First-principles data

compound, space group, theory, magnetic moment [μ_B/atom]
tetragonal CsYRu4Ge2As2, P4/mmm, r2SCAN meta-GGA, 0.0
orthorhombic AcPdTl, Pnma, r2SCAN meta-GGA, 0.0
monoclinic Cs5Nb12O32, C2/m, r2SCAN meta-GGA, 0.0
monoclinic ordered Ga0.5Al1.5O3, P21, r2SCAN meta-GGA, 0.0
cubic NiB32As32, P-43m, r2SCAN meta-GGA, 0.0
C8H, P-3m1, r²SCAN+rVV10, 0.0
monoclinic La2Os3B5, C2, r²SCAN+rVV10, 0.0
rhombohedral Be3BN3, R3m, r2SCAN meta-GGA, 0.0